First-principles data

When a pair of neutral Se and Sb atoms in vacuum (lowest potential curve found, separated-atom asymptote set to zero) is calculated with scalar-relativistic LDA (remark: not checked against measurements), the interatomic potential at 0.3 Å is 10291.2 eV, the interatomic potential at 0.35 Å is 6977.2 eV, the interatomic potential at 0.4 Å is 4920.6 eV, the interatomic potential at 0.45 Å is 3461.3 eV, the interatomic potential at 0.5 Å is 2499.4 eV and the interatomic potential at 0.6 Å is 1411.2 eV.
We ran scalar-relativistic CCSD(T) on a pair of neutral C and Ca atoms in vacuum (lowest potential curve found, separated-atom asymptote set to zero) (remark: not checked against measurements) and found that its interatomic potential at 0.1 Å is 8950.3 eV, its interatomic potential at 0.125 Å is 6297.5 eV, its interatomic potential at 0.15 Å is 4662.5 eV, its interatomic potential at 0.2 Å is 2785.0 eV, its interatomic potential at 0.25 Å is 1768.1 eV and its interatomic potential at 0.3 Å is 1173.8 eV.
We ran scalar-relativistic r²SCAN on a pair of neutral Na and Pd atoms in vacuum (lowest potential curve found, separated-atom asymptote set to zero) (remark: not checked against measurements) and found that its interatomic potential at 1.1 Å is 53.44 eV, its interatomic potential at 1.2 Å is 33.53 eV, its interatomic potential at 1.3 Å is 20.89 eV, its interatomic potential at 1.4 Å is 12.97 eV, its interatomic potential at 1.5 Å is 7.989 eV and its interatomic potential at 1.6 Å is 4.823 eV.
When an isolated pair of neutral Be and K atoms (lowest electronic state found, relative to the separate atoms) is calculated with scalar-relativistic Hartree-Fock (remark: not checked against measurements), the interatomic potential at 2.2 Å is 1.867 eV, the interatomic potential at 2.4 Å is 1.251 eV, the interatomic potential at 2.6 Å is 0.798 eV, the interatomic potential at 2.8 Å is 0.434 eV and the interatomic potential at 3 Å is 0.214 eV.